DFT results

HSE06 on r2SCAN geometries predicts that a PKA on the O sublattice of hafnium oxide (monoclinic baddeleyite structure, axes a < b < c, β = 99°, bonded to 3 Hf, 192-atom cell at 0 K, kicked about 3° off the line of one of its bonds, towards that neighbour, 3° from pointing at a bonded neighbour, 68° from the c axis, on a line that passes 0.1 Å from the Hf atom 2.0 Å ahead, one trajectory after a recoil of 35.7 eV) (remark: not checked against measurements) has an energy stored in the relaxed damage of 5.06 eV.
PBEsol on r2SCAN geometries predicts that a PKA on the Si sublattice of silica (α-quartz type, 4-fold O coordination, 180 atoms per supercell, 0 K, a single 29.7 eV knock-on event about 3° off the compression direction of one of the atom's bonds, at 3° to the vector to a bonded atom and 109° to the c axis, aimed 0.1 Å wide of the O atom 1.6 Å downrange) (remark: not checked against measurements) has an energy stored in the relaxed damage of 8.52 eV.
PBEsol on r2SCAN geometries predicts that a PKA on the Al sublattice of hexagonal aluminum nitride in P6₃mc, hexagonal (B4 (wurtzite) structure, knock-on atom with 4 bonds to N, 192-atom box at 0 K, knock-on direction [-0.51 0.89 -0.38 -1], 42° from aiming at a first neighbour, N atom at forward distance 4.3 Å and lateral offset 0.5 Å, one simulation with 51.4 eV initial kinetic energy) (remark: not checked against measurements) has an energy stored in the relaxed damage of 11.07 eV.
r²SCAN predicts that a PKA on the Al sublattice of alumina (corundum, PKA CN = 6 (O), N = 190 atoms, T = 0 K, impulse ~3° off [0001] and 46° off a PKA→ligand vector, impact parameter b = 0.1 Å for the Al atom 2.6 Å ahead, one MD run with E_PKA = 27.1 eV) (remark: not checked against measurements) has an energy stored in the relaxed damage of 2.30 eV.
r²SCAN gives a PKA on the N sublattice of silicon nitride (one simulation in a 182-atom β-Si₃N₄ cell at 0 K, 46.9 eV transferred to an atom outside the threefold axes with 3 bonds to Si, driving it towards one partner approx. 3° off their bond line, 3° from the direction of a bonded neighbour, polar angle 90° from c, Si atom at forward distance 1.7 Å and lateral offset 0.1 Å) (remark: not checked against measurements) an energy stored in the relaxed damage of 10.19 eV.
r²SCAN gives a recoiling Ge atom in SiGe in F-43m (bonded to 4 Si, 144-atom cell at 0 K, kicked along [0.32 -0.48 1], 26° from pointing at a bonded neighbour, on a line that passes 1.1 Å from the Si atom 2.2 Å ahead, one trajectory after a recoil of 17.2 eV) (remark: not checked against measurements) an energy stored in the relaxed damage of 7.02 eV.
r²SCAN predicts that a PKA on the C sublattice of cubic carbon in Fd3̄m, cubic (184-atom simulation box at 0 K, one trajectory at recoil energy 35.7 eV, 4 bonded C neighbours, knock-on along [-1 0.19 0] at 47° to the direction towards one of them, C atom 3.5 Å forward along the recoil axis and 0.7 Å off it) (remark: not checked against measurements; run without spin, though a magnetic state lies lower) has an energy stored in the relaxed damage of 18.77 eV.
HSE06 on r2SCAN geometries gives a PKA on the O sublattice of cubic magnesium oxide in Fm3̄m, cubic (184-atom simulation box at 0 K, one trajectory at recoil energy 35.7 eV, 6 bonded Mg neighbours, knock-on along [-0.38 0.53 1] at 33° to the direction towards one of them, Mg atom 1.8 Å forward along the recoil axis and 1.1 Å off it) (remark: not checked against measurements) an energy stored in the relaxed damage of 9.67 eV.
HSE06 on r2SCAN geometries gives a PKA on the Ge sublattice of cubic germanium in Fd3̄m, cubic (one simulation of a primary knock-on atom with 4 bonds to germanium, 0 K cell of 144 atoms, launched with 32.6 eV roughly 3° off [110] and 37° from head-on toward a bonded neighbor, launch line passing 0.2 Å from the germanium atom 4.0 Å ahead) (remark: not checked against measurements) an energy stored in the relaxed damage of 6.36 eV.
r2SCAN molecular dynamics gives a PKA on the C sublattice of hexagonal silicon carbide in P6₃mc, hexagonal (4H polytype, PKA on one of the inequivalent sites with 4 Si nearest neighbors, 192-atom supercell at 0 K, recoil along [0.59 -1 0.41 -0.04], 34° from the direction to a bonded neighbor, impact parameter 0.4 Å with the C atom 3.0 Å ahead) (remark: not checked against measurements) an energy stored in the relaxed damage (after a recoil of 29.7 eV) of 11.96 eV.